Calculated properties

crystal  space group  theory  result
Au$_4$SnGe$_2$  C2/m  r2SCAN meta-GGA  n(Ge 4s) per atom summed over filled states 1.7; barycentre of the filled part of the Ge 4s band referenced to the Fermi energy -8.29 eV; n(Ge 4p) per atom summed over filled states 2.7; barycentre of the filled part of the Ge 4p band referenced to the Fermi energy -3.64 eV
ZrRuRhGa  F-43m  r2SCAN meta-GGA  C$_{abs}$/V of a small sphere in water (400–700 nm) 9.2 μm²/μm³; C$_{abs}$/V of a small sphere in water (700–1350 nm) 3.4 μm²/μm³
TaVGaC  P-3m1  r2SCAN meta-GGA  ρλ along the worst axis 32.3 ×10⁻¹⁶ Ω m²
Ba2RhAu3Sn4  P-4m2  r2SCAN meta-GGA  interband imaginary permittivity ε″ at 3 eV 9.4; interband imaginary permittivity ε″ at 5 eV 7.0
TlPuVO$_6$  C2  HSE06 hybrid DFT  calculated band gap E$_g$ 2.69 eV
RaCeS$_3$  Pnma  r2SCAN+rVV10  net magnetic moment μ 0.00 Bohr magnetons per atom
MnTa$_2$Se$_6$  C2/m  r2SCAN+rVV10  n(Mn 3d) per atom summed over filled states 5.3; barycentre of the filled part of the Mn 3d band referenced to the Fermi energy -3.64 eV; n(Ta 5d) per atom summed over filled states 3.8; n(Se 4p) per atom summed over filled states 4.4; barycentre of the filled part of the Se 4p band referenced to the Fermi energy -3.47 eV
VWCrMn  F-43m  r2SCAN meta-GGA  cell volume per atom 12.9 Å^3/atom